Computed values

| Compound | Symmetry | Case | Functional | Result | experiment |
|---|---|---|---|---|---|
| Si2N2O | Cmc21 | -2% uniaxial strain along [100] | DFT-PBE | softest optical mode frequency at q = 0 (negative if unstable) 169.8 cm-1 | - |
| Sb4S3Te3 | C2/m | - | MACE-MPA-0+D3(BJ) (machine-learned potential) | softest optical mode frequency at q = 0 (negative if unstable) -40.42 cm-1 | - |
| hexagonal CsFeF3 | #194 | - | PBE+U | magnetization M 0.53 μB/atom | saturation moment per atom 0.262 μB (6H) |
| intermetallic Mg10Al3Tl | #8 | - | DFT-PBE | density of electronic states g(E) within roughly 0.4 eV on either side of the Fermi level 0.380 states/eV per atom | - |